Calculated properties

1. GaN (gallium(III) nitride), cadmium substitutional on gallium next to a magnesium substitutional on gallium, charge 0, spin 1, about Cs symmetry, nucleus: Ga with 4 N at 1.90 to 1.95 Å, 3.98 Å from the atom with the most spin, mean of 2 alike: DD-PBE0 on HSE06 geometries quadrupole coupling eQVzz/h of ⁶⁹Ga 15.5 MHz, net spin on the atom (in its Voronoi cell) -0.004 electrons